Relaxed structures from a DFT study of Co(acac)2 adsorbed on Co/Si-terminated CoSi(100) precovered with 20.5 Co per nm²

They can include metastable forms and reference structures, such as a clean host or a free molecule. Learned potentials proposed many of the starting structures, and made any amorphous part.

A slab (C10Co97H14O4Si64, net moment 50.4 μB), relaxed in rev-vdW-DF2 with the first 64 atoms held:
189
Lattice="12.4992 0 0 0 12.4992 0 0 0 27.5" pbc="T T F"
Co 0 2.219 6
Co 6.25 2.219 6
Co 3.125 5.344 6
Co 9.374 5.344 6
Co 0 8.469 6
Co 6.25 8.469 6
Co 3.125 11.594 6
Co 9.374 11.594 6
Si 0.983 0 6.055
Si 7.232 0 6.055
Si 4.107 3.125 6.055
Si 10.357 3.125 6.055
Si 0.983 6.25 6.055
Si 7.232 6.25 6.055
Si 4.107 9.374 6.055
Si 10.357 9.374 6.055
Si 4.687 0.58 6.874
Si 10.937 0.58 6.874
Co 2.468 1.562 6.929
Co 8.718 1.562 6.929
Si 1.562 3.704 6.874
Si 7.812 3.704 6.874
Co 5.593 4.687 6.929
Co 11.842 4.687 6.929
Si 4.687 6.829 6.874
Si 10.937 6.829 6.874
Co 2.468 7.812 6.929
Co 8.718 7.812 6.929
Si 1.562 9.954 6.874
Si 7.812 9.954 6.874
Co 5.593 10.937 6.929
Co 11.842 10.937 6.929
Co 4.687 2.468 8.21
Co 10.937 2.468 8.21
Co 1.562 5.593 8.21
Co 7.812 5.593 8.21
Co 4.687 8.718 8.21
Co 10.937 8.718 8.21
Co 1.562 11.842 8.21
Co 7.812 11.842 8.21
Si 0.58 1.562 8.264
Si 6.829 1.562 8.264
Si 3.704 4.687 8.264
Si 9.954 4.687 8.264
Si 0.58 7.812 8.264
Si 6.829 7.812 8.264
Si 3.704 10.937 8.264
Si 9.954 10.937 8.264
Co 5.344 0 9.138
Co 11.594 0 9.138
Si 3.125 0.983 9.084
Si 9.374 0.983 9.084
Co 2.219 3.125 9.138
Co 8.469 3.125 9.138
Si 0 4.107 9.084
Si 6.25 4.107 9.084
Co 5.344 6.25 9.138
Co 11.594 6.25 9.138
Si 3.125 7.232 9.084
Si 9.374 7.232 9.084
Co 2.219 9.374 9.138
Co 8.469 9.374 9.138
Si 0 10.357 9.084
Si 6.25 10.357 9.084
Co 0.011 2.217 10.425
Co 6.247 2.215 10.427
Co 3.125 5.339 10.426
Co 9.374 5.335 10.421
Co 0.008 8.464 10.421
Co 6.253 8.463 10.419
Co 3.131 11.595 10.422
Co 9.381 11.59 10.419
Si 0.996 0.006 10.473
Si 4.113 3.125 10.488
Si 10.363 3.121 10.47
Si 0.988 6.244 10.477
Si 7.234 6.245 10.474
Si 4.119 9.376 10.471
Si 10.365 9.367 10.462
Si 7.239 12.497 10.465
Si 4.671 0.583 11.306
Si 10.929 0.572 11.299
Si 1.557 3.695 11.311
Si 7.791 3.694 11.308
Si 4.676 6.823 11.294
Si 10.924 6.812 11.291
Co 2.473 7.81 11.342
Co 8.722 7.8 11.343
Si 7.795 9.936 11.296
Si 1.56 9.95 11.292
Co 5.61 10.932 11.348
Co 11.862 10.933 11.335
Co 2.483 1.565 11.367
Co 8.727 1.556 11.355
Co 5.604 4.68 11.354
Co 11.851 4.676 11.353
Co 4.687 2.48 12.643
Co 10.963 2.466 12.598
Co 1.569 5.58 12.621
Co 7.818 5.59 12.605
Co 4.718 8.723 12.6
Co 10.962 8.699 12.585
Co 1.593 11.841 12.612
Co 7.843 11.823 12.581
Si 0.609 1.51 12.709
Si 6.844 1.51 12.684
Si 3.726 4.637 12.716
Si 9.961 4.631 12.7
Si 0.605 7.756 12.71
Si 6.849 7.777 12.723
Si 3.739 10.893 12.69
Si 9.988 10.873 12.664
Co 5.264 0.012 13.488
Co 11.535 0.008 13.51
Co 2.188 3.137 13.55
Co 8.391 3.152 13.523
Co 5.273 6.248 13.484
Co 11.523 6.241 13.502
Si 3.162 7.29 13.534
Co 2.183 9.39 13.509
Co 8.422 9.382 13.5
Si 0.033 10.386 13.518
Si 9.413 1.029 13.579
Si 3.166 1.063 13.638
Si 0.017 4.127 13.584
Si 6.261 4.181 13.646
Si 9.396 7.263 13.55
Si 6.281 10.43 13.633
Co 6.258 2.196 14.732
Co 9.469 11.526 14.732
Co 0.009 2.152 14.798
Co 9.399 5.341 14.796
Co 3.152 5.405 14.794
Co 0.098 8.495 14.814
Co 6.379 8.525 14.835
Co 3.197 11.582 14.791
Co 7.245 12.463 14.834
Co 10.34 3.062 14.946
Co 10.332 9.258 14.946
Co 0.902 6.227 15.004
Co 7.162 6.225 14.958
Co 4.133 9.407 14.997
Co 0.925 12.375 14.974
Co 3.889 3.163 15.422
Co 2.179 1.622 15.639
Co 8.586 1.718 15.58
Co 1.442 3.971 15.641
Co 11.662 4.788 15.625
Co 4.693 7.124 15.632
Co 2.396 7.888 15.598
Co 8.607 7.864 15.615
Co 11.788 10.877 15.582
Co 4.577 0.811 15.655
Co 7.711 3.922 15.747
Co 5.409 4.877 15.737
Co 10.925 7.034 15.702
Co 1.61 10.133 15.728
Co 10.844 0.621 15.8
Co 7.973 10.178 15.827
Co 5.569 11.12 15.755
Co 6.666 1.298 17.215
C 9.404 0.166 17.337
H 11.49 1.026 17.428
O 8.538 1.233 17.411
O 4.801 1.402 17.449
C 4.01 2.531 17.375
O 6.964 3.194 17.448
C 4.602 3.868 17.421
C 8.826 11.313 17.423
O 6.423 11.913 17.454
C 6.011 4.164 17.573
C 7.437 11.001 17.621
H 3.932 4.621 17.844
H 9.523 10.573 17.828
H 2.179 1.432 17.871
C 10.698 0.465 18.058
C 2.76 2.316 18.212
H 2.104 3.197 18.207
H 7.429 5.625 18.286
H 6.071 9.482 18.326
H 11.198 12.068 18.442
C 6.421 5.261 18.531
H 5.722 6.108 18.487
H 7.795 9.079 18.561
C 7.058 9.894 18.581
H 10.502 1.191 18.863
H 3.071 2.099 19.251
H 6.431 4.857 19.559
H 7.013 10.307 19.606

A slab (C10Co97H14O4Si64, net moment 54.7 μB), relaxed in rev-vdW-DF2 with the first 64 atoms held:
189
Lattice="12.4992 0 0 0 12.4992 0 0 0 27.5" pbc="T T F"
Co 0 2.219 6
Co 6.25 2.219 6
Co 3.125 5.344 6
Co 9.374 5.344 6
Co 0 8.469 6
Co 6.25 8.469 6
Co 3.125 11.594 6
Co 9.374 11.594 6
Si 0.983 0 6.055
Si 7.232 0 6.055
Si 4.107 3.125 6.055
Si 10.357 3.125 6.055
Si 0.983 6.25 6.055
Si 7.232 6.25 6.055
Si 4.107 9.374 6.055
Si 10.357 9.374 6.055
Si 4.687 0.58 6.874
Si 10.937 0.58 6.874
Co 2.468 1.562 6.929
Co 8.718 1.562 6.929
Si 1.562 3.704 6.874
Si 7.812 3.704 6.874
Co 5.593 4.687 6.929
Co 11.842 4.687 6.929
Si 4.687 6.829 6.874
Si 10.937 6.829 6.874
Co 2.468 7.812 6.929
Co 8.718 7.812 6.929
Si 1.562 9.954 6.874
Si 7.812 9.954 6.874
Co 5.593 10.937 6.929
Co 11.842 10.937 6.929
Co 4.687 2.468 8.21
Co 10.937 2.468 8.21
Co 1.562 5.593 8.21
Co 7.812 5.593 8.21
Co 4.687 8.718 8.21
Co 10.937 8.718 8.21
Co 1.562 11.842 8.21
Co 7.812 11.842 8.21
Si 0.58 1.562 8.264
Si 6.829 1.562 8.264
Si 3.704 4.687 8.264
Si 9.954 4.687 8.264
Si 0.58 7.812 8.264
Si 6.829 7.812 8.264
Si 3.704 10.937 8.264
Si 9.954 10.937 8.264
Co 5.344 0 9.138
Co 11.594 0 9.138
Si 3.125 0.983 9.084
Si 9.374 0.983 9.084
Co 2.219 3.125 9.138
Co 8.469 3.125 9.138
Si 0 4.107 9.084
Si 6.25 4.107 9.084
Co 5.344 6.25 9.138
Co 11.594 6.25 9.138
Si 3.125 7.232 9.084
Si 9.374 7.232 9.084
Co 2.219 9.374 9.138
Co 8.469 9.374 9.138
Si 0 10.357 9.084
Si 6.25 10.357 9.084
Co 0.008 2.217 10.425
Co 6.254 2.209 10.424
Co 3.135 5.341 10.422
Co 9.381 5.336 10.417
Co 6.255 8.464 10.423
Co 12.497 8.467 10.418
Co 3.131 11.597 10.423
Co 9.367 11.584 10.428
Si 0.989 0.007 10.472
Si 4.122 3.127 10.476
Si 10.365 3.115 10.467
Si 7.24 6.241 10.467
Si 0.994 6.251 10.464
Si 4.118 9.381 10.474
Si 10.355 9.373 10.475
Si 7.234 12.486 10.485
Si 4.682 0.573 11.305
Si 10.922 0.572 11.291
Co 2.479 1.566 11.348
Co 8.726 1.552 11.349
Si 1.564 3.701 11.295
Si 7.793 3.68 11.306
Co 11.863 4.676 11.331
Si 4.679 6.818 11.306
Si 10.923 6.823 11.288
Co 2.48 7.812 11.336
Si 7.789 9.938 11.323
Si 1.546 9.963 11.28
Co 11.841 10.936 11.338
Co 5.61 4.682 11.366
Co 8.728 7.801 11.358
Co 5.605 10.928 11.371
Co 4.726 2.474 12.613
Co 10.962 2.457 12.604
Co 1.597 5.601 12.597
Co 7.844 5.557 12.581
Co 4.712 8.714 12.598
Co 10.938 8.711 12.607
Co 7.808 11.824 12.637
Co 1.582 11.859 12.603
Si 0.608 1.52 12.727
Si 6.857 1.514 12.703
Si 3.747 4.65 12.702
Si 9.982 4.618 12.666
Si 6.85 7.737 12.68
Si 0.597 7.768 12.678
Si 3.727 10.9 12.721
Si 9.954 10.874 12.712
Si 9.396 1.009 13.549
Si 3.172 1.052 13.545
Co 8.418 3.137 13.539
Co 2.192 3.153 13.518
Si 0.049 4.147 13.522
Co 11.555 6.237 13.466
Co 5.269 6.282 13.537
Co 2.136 9.402 13.459
Co 8.392 9.358 13.545
Si 0.016 10.42 13.533
Co 5.299 12.492 13.511
Co 11.515 12.497 13.493
Si 3.142 7.297 13.567
Si 9.405 7.262 13.595
Si 6.265 4.171 13.696
Si 6.259 10.409 13.715
Co 6.39 2.171 14.809
Co 0.089 2.278 14.83
Co 9.506 5.28 14.764
Co 3.216 5.355 14.794
Co 6.297 8.388 14.76
Co 0.031 8.516 14.75
Co 9.387 11.575 14.819
Co 3.163 11.684 14.818
Co 7.292 6.143 14.861
Co 4.075 9.443 14.887
Co 0.905 0.018 14.992
Co 10.312 3.026 15.011
Co 4.174 3.153 14.991
Co 0.96 6.213 14.974
Co 10.264 9.301 15.017
Co 7.134 12.349 15.056
Co 2.23 8.028 15.545
Co 8.613 1.551 15.598
Co 2.405 1.681 15.605
Co 11.79 4.7 15.578
Co 11.049 6.99 15.636
Co 1.498 10.26 15.629
Co 11.697 10.999 15.598
Co 4.693 0.813 15.671
Co 10.951 0.762 15.689
Co 1.608 3.938 15.716
Co 4.453 7.211 15.735
Co 7.875 3.884 15.843
Co 5.461 5.014 15.773
Co 8.733 7.718 15.76
Co 7.787 10.006 15.812
Co 5.386 11.025 15.943
Co 6.606 7.329 17.013
O 5.994 5.379 17.595
O 8.469 6.898 17.591
O 4.758 7.855 17.587
O 7.225 9.37 17.57
C 6.833 4.328 17.709
C 8.262 4.507 17.837
C 6.405 10.409 17.787
H 5.251 2.874 17.93
C 8.963 5.733 17.909
C 4.258 9.023 17.904
C 4.971 10.246 17.882
H 10.933 6.586 18.106
H 2.286 8.17 18.09
H 8.006 11.818 18.142
H 8.81 3.651 18.24
H 6.882 2.245 18.299
H 4.429 11.087 18.324
C 6.223 3.12 18.382
H 10.865 4.806 18.37
H 2.359 9.942 18.397
C 10.332 5.757 18.517
C 2.89 8.987 18.517
H 6.379 12.443 18.54
C 7.024 11.555 18.558
H 6.066 3.353 19.45
H 10.231 5.937 19.602
H 3.002 8.784 19.598
H 7.161 11.234 19.607

A slab (C10Co97H14O4Si64, net moment 52.5 μB), relaxed in rev-vdW-DF2 with the first 64 atoms held:
189
Lattice="12.4992 0 0 0 12.4992 0 0 0 27.5" pbc="T T F"
Co 0 2.219 6
Co 6.25 2.219 6
Co 3.125 5.344 6
Co 9.374 5.344 6
Co 0 8.469 6
Co 6.25 8.469 6
Co 3.125 11.594 6
Co 9.374 11.594 6
Si 0.983 0 6.055
Si 7.232 0 6.055
Si 4.107 3.125 6.055
Si 10.357 3.125 6.055
Si 0.983 6.25 6.055
Si 7.232 6.25 6.055
Si 4.107 9.374 6.055
Si 10.357 9.374 6.055
Si 4.687 0.58 6.874
Si 10.937 0.58 6.874
Co 2.468 1.562 6.929
Co 8.718 1.562 6.929
Si 1.562 3.704 6.874
Si 7.812 3.704 6.874
Co 5.593 4.687 6.929
Co 11.842 4.687 6.929
Si 4.687 6.829 6.874
Si 10.937 6.829 6.874
Co 2.468 7.812 6.929
Co 8.718 7.812 6.929
Si 1.562 9.954 6.874
Si 7.812 9.954 6.874
Co 5.593 10.937 6.929
Co 11.842 10.937 6.929
Co 4.687 2.468 8.21
Co 10.937 2.468 8.21
Co 1.562 5.593 8.21
Co 7.812 5.593 8.21
Co 4.687 8.718 8.21
Co 10.937 8.718 8.21
Co 1.562 11.842 8.21
Co 7.812 11.842 8.21
Si 0.58 1.562 8.264
Si 6.829 1.562 8.264
Si 3.704 4.687 8.264
Si 9.954 4.687 8.264
Si 0.58 7.812 8.264
Si 6.829 7.812 8.264
Si 3.704 10.937 8.264
Si 9.954 10.937 8.264
Co 5.344 0 9.138
Co 11.594 0 9.138
Si 3.125 0.983 9.084
Si 9.374 0.983 9.084
Co 2.219 3.125 9.138
Co 8.469 3.125 9.138
Si 0 4.107 9.084
Si 6.25 4.107 9.084
Co 5.344 6.25 9.138
Co 11.594 6.25 9.138
Si 3.125 7.232 9.084
Si 9.374 7.232 9.084
Co 2.219 9.374 9.138
Co 8.469 9.374 9.138
Si 0 10.357 9.084
Si 6.25 10.357 9.084
Co 0.005 2.213 10.418
Co 6.251 2.212 10.421
Co 3.131 5.342 10.42
Co 9.378 5.347 10.421
Co 0.002 8.465 10.429
Co 6.255 8.469 10.427
Co 3.125 11.582 10.425
Co 9.38 11.587 10.425
Si 4.114 3.119 10.469
Si 10.366 3.128 10.462
Si 0.991 6.253 10.47
Si 7.241 6.26 10.477
Si 4.112 9.37 10.479
Si 10.366 9.37 10.482
Si 0.989 12.489 10.475
Si 7.238 12.497 10.468
Si 4.673 0.566 11.294
Si 10.927 0.571 11.293
Co 2.478 1.549 11.343
Co 8.725 1.564 11.335
Si 1.554 3.693 11.288
Si 7.798 3.706 11.285
Co 5.606 4.682 11.333
Co 11.856 4.686 11.335
Si 4.677 6.827 11.296
Si 10.923 6.827 11.308
Si 1.547 9.939 11.318
Si 7.807 9.943 11.306
Co 2.478 7.811 11.361
Co 8.734 7.809 11.366
Co 5.598 10.925 11.351
Co 11.858 10.928 11.358
Co 4.703 2.456 12.603
Co 10.963 2.478 12.586
Co 1.593 5.584 12.594
Co 7.836 5.593 12.605
Co 4.704 8.706 12.623
Co 10.97 8.718 12.63
Co 1.577 11.827 12.612
Co 7.825 11.848 12.595
Si 0.603 1.511 12.691
Si 6.847 1.51 12.7
Si 3.732 4.633 12.68
Si 9.985 4.654 12.687
Si 0.608 7.76 12.709
Si 6.867 7.775 12.735
Si 3.717 10.873 12.712
Si 9.983 10.884 12.705
Co 11.535 0.022 13.5
Si 9.403 1.06 13.531
Co 2.174 3.124 13.494
Co 8.404 3.145 13.481
Si 6.273 4.147 13.542
Si 0.034 4.151 13.541
Co 5.289 6.248 13.486
Co 11.55 6.26 13.512
Co 8.419 9.395 13.524
Co 5.278 12.493 13.499
Si 3.147 1.007 13.565
Si 3.135 7.271 13.598
Co 2.143 9.379 13.563
Si 0.017 10.411 13.64
Si 6.297 10.397 13.555
Si 9.432 7.319 13.653
Co 9.419 11.674 14.744
Co 0.084 2.234 14.788
Co 6.312 2.237 14.798
Co 3.221 5.305 14.785
Co 9.44 5.34 14.768
Co 0.071 8.427 14.825
Co 6.331 8.516 14.835
Co 3.183 11.577 14.821
Co 4.062 3.036 14.994
Co 10.304 3.094 14.96
Co 1 6.184 14.954
Co 7.185 6.197 14.97
Co 4.072 9.332 14.98
Co 10.345 9.338 14.969
Co 0.948 12.431 14.972
Co 7.17 12.449 14.988
Co 2.349 1.619 15.629
Co 8.582 1.653 15.599
Co 5.488 4.727 15.616
Co 11.757 4.735 15.595
Co 5.546 10.961 15.626
Co 4.695 0.749 15.693
Co 10.901 0.887 15.674
Co 1.571 3.893 15.691
Co 7.814 3.915 15.679
Co 4.734 7.005 15.652
Co 2.427 7.849 15.744
Co 8.526 7.858 15.722
Co 11.636 11.179 15.662
Co 10.937 6.948 15.779
Co 1.537 10.126 15.85
Co 7.965 10.201 15.841
O 10.651 9.988 16.933
Co 11.846 8.576 17.439
C 9.322 10.17 17.382
O 10.44 7.339 17.585
C 9.085 7.598 17.618
C 8.57 8.954 17.611
O 0.693 9.875 17.646
C 2.018 9.612 17.748
C 2.502 8.233 17.809
H 9.608 12.239 17.919
H 8.63 5.546 18.077
O 0.373 7.193 18.137
H 3.548 8.133 18.113
H 7.619 9.08 18.14
C 1.654 7.141 18.154
H 3.886 10.582 18.203
H 2.481 11.683 18.155
H 1.661 5.005 18.348
H 7.263 6.668 18.318
C 9.183 11.319 18.348
H 3.293 5.746 18.381
C 8.35 6.552 18.422
C 2.819 10.68 18.448
H 8.126 11.508 18.582
C 2.248 5.87 18.693
H 9.721 11.081 19.285
H 8.63 6.645 19.486
H 2.692 10.564 19.54
H 2.198 5.892 19.794

A slab (C10Co97H14O4Si64, net moment 54.9 μB), relaxed in rev-vdW-DF2 with the first 64 atoms held:
189
Lattice="12.4992 0 0 0 12.4992 0 0 0 27.5" pbc="T T F"
Co 0 2.219 6
Co 6.25 2.219 6
Co 3.125 5.344 6
Co 9.374 5.344 6
Co 0 8.469 6
Co 6.25 8.469 6
Co 3.125 11.594 6
Co 9.374 11.594 6
Si 0.983 0 6.055
Si 7.232 0 6.055
Si 4.107 3.125 6.055
Si 10.357 3.125 6.055
Si 0.983 6.25 6.055
Si 7.232 6.25 6.055
Si 4.107 9.374 6.055
Si 10.357 9.374 6.055
Si 4.687 0.58 6.874
Si 10.937 0.58 6.874
Co 2.468 1.562 6.929
Co 8.718 1.562 6.929
Si 1.562 3.704 6.874
Si 7.812 3.704 6.874
Co 5.593 4.687 6.929
Co 11.842 4.687 6.929
Si 4.687 6.829 6.874
Si 10.937 6.829 6.874
Co 2.468 7.812 6.929
Co 8.718 7.812 6.929
Si 1.562 9.954 6.874
Si 7.812 9.954 6.874
Co 5.593 10.937 6.929
Co 11.842 10.937 6.929
Co 4.687 2.468 8.21
Co 10.937 2.468 8.21
Co 1.562 5.593 8.21
Co 7.812 5.593 8.21
Co 4.687 8.718 8.21
Co 10.937 8.718 8.21
Co 1.562 11.842 8.21
Co 7.812 11.842 8.21
Si 0.58 1.562 8.264
Si 6.829 1.562 8.264
Si 3.704 4.687 8.264
Si 9.954 4.687 8.264
Si 0.58 7.812 8.264
Si 6.829 7.812 8.264
Si 3.704 10.937 8.264
Si 9.954 10.937 8.264
Co 5.344 0 9.138
Co 11.594 0 9.138
Si 3.125 0.983 9.084
Si 9.374 0.983 9.084
Co 2.219 3.125 9.138
Co 8.469 3.125 9.138
Si 0 4.107 9.084
Si 6.25 4.107 9.084
Co 5.344 6.25 9.138
Co 11.594 6.25 9.138
Si 3.125 7.232 9.084
Si 9.374 7.232 9.084
Co 2.219 9.374 9.138
Co 8.469 9.374 9.138
Si 0 10.357 9.084
Si 6.25 10.357 9.084
Co 0 2.214 10.421
Co 6.251 2.212 10.419
Co 3.128 5.347 10.423
Co 9.386 5.343 10.421
Co 0.006 8.47 10.428
Co 6.258 8.465 10.421
Co 3.125 11.585 10.423
Co 9.371 11.58 10.427
Si 0.986 -0.001 10.468
Si 4.112 3.128 10.467
Si 10.364 3.12 10.47
Si 7.248 6.25 10.463
Si 0.992 6.262 10.48
Si 4.118 9.372 10.469
Si 10.363 9.369 10.482
Si 7.235 12.487 10.477
Si 4.672 0.569 11.295
Si 10.919 0.567 11.292
Co 8.725 1.544 11.342
Co 2.471 1.56 11.338
Si 1.55 3.709 11.285
Si 7.807 3.69 11.283
Co 5.602 4.686 11.336
Co 11.858 4.685 11.334
Si 4.671 6.818 11.302
Si 10.932 6.828 11.305
Si 1.552 9.947 11.312
Si 7.797 9.939 11.321
Co 2.478 7.818 11.369
Co 8.746 7.811 11.36
Co 5.609 10.925 11.359
Co 11.845 10.927 11.351
Co 4.703 2.473 12.59
Co 10.946 2.458 12.604
Co 1.601 5.603 12.61
Co 7.856 5.58 12.584
Co 4.724 8.702 12.594
Co 10.962 8.709 12.63
Co 7.813 11.827 12.623
Co 1.569 11.851 12.602
Si 0.587 1.515 12.704
Si 6.843 1.503 12.693
Si 9.993 4.636 12.688
Si 3.733 4.657 12.719
Si 6.869 7.747 12.654
Si 0.617 7.78 12.741
Si 3.721 10.871 12.681
Si 9.959 10.873 12.714
Si 3.142 1.046 13.548
Co 2.142 3.137 13.47
Co 8.429 3.111 13.48
Si 6.298 4.136 13.504
Si 0.034 4.164 13.536
Co 5.313 6.259 13.517
Co 11.559 6.259 13.501
Co 5.274 12.497 13.493
Co 11.514 12.493 13.493
Si 9.394 0.994 13.561
Si 3.16 7.326 13.639
Si 9.386 7.301 13.643
Co 2.153 9.402 13.558
Co 8.391 9.389 13.567
Si 0.033 10.404 13.557
Si 6.255 10.43 13.683
Co 6.331 8.396 14.727
Co 3.14 11.611 14.728
Co 6.336 2.244 14.787
Co 0.041 2.27 14.801
Co 9.507 5.328 14.788
Co 3.264 5.416 14.83
Co 9.388 11.553 14.822
Co 4.017 3.146 14.943
Co 7.289 6.163 14.93
Co 0.107 8.536 14.857
Co 4.151 9.372 14.891
Co 10.299 3.065 15.004
Co 1.001 6.295 14.988
Co 10.316 9.285 15.006
Co 7.139 12.409 15.012
Co 0.91 12.476 14.977
Co 4.597 0.947 15.59
Co 8.598 1.581 15.612
Co 2.282 1.703 15.591
Co 5.579 4.657 15.564
Co 11.786 4.755 15.605
Co 11.717 10.994 15.605
Co 10.929 0.764 15.674
Co 7.88 3.866 15.672
Co 1.585 3.976 15.656
Co 10.985 7.018 15.669
Co 4.869 6.907 15.801
Co 8.61 7.886 15.833
Co 2.482 7.954 15.811
Co 7.574 10.165 15.794
Co 5.266 11.227 15.796
Co 1.544 10.271 15.852
Co 5.185 9.027 17.043
O 5.677 7.187 17.631
O 3.218 8.257 17.615
O 7.107 9.699 17.596
C 8.191 8.895 17.713
O 4.546 10.825 17.65
C 8.064 7.456 17.836
C 2.121 8.995 17.784
C 6.858 6.716 17.923
C 2.169 10.442 17.866
C 3.338 11.241 17.924
H 3.967 0.8 17.97
H 9.576 10.532 17.992
H 0.848 7.276 18.105
H 6.067 4.726 18.154
H 8.935 6.945 18.254
H 0.036 8.851 18.347
H 1.28 10.911 18.3
H 2.229 0.55 18.359
H 7.845 4.852 18.417
H 10.254 8.924 18.373
C 9.353 9.548 18.428
C 3.24 0.134 18.468
C 0.975 8.3 18.483
C 6.877 5.356 18.555
H 3.505 0.115 19.54
H 9.074 9.688 19.488
H 6.697 5.472 19.639
H 1.207 8.25 19.563
